DFT (PBE) run on WO3 (Pm-3m) (remark: doubtful: it includes the strain energy of another functional's geometry) finished: energy relative to the P4/ncc phase = 25.42 meV atom⁻¹